DFT results

Crystal; Symmetry; Method; Refractive index at long wavelengths; Electronic permittivity; Refractive index at 589 nm; Birefringence at long wavelengths; Birefringence at 589 nm; Onset of direct absorption at 1 per μm [eV]
InMoO4; P21/c; r2SCAN+U shifted to the HSE06 gap; 2.44; 5.94; 2.71; 0.207; 0.504; 1.85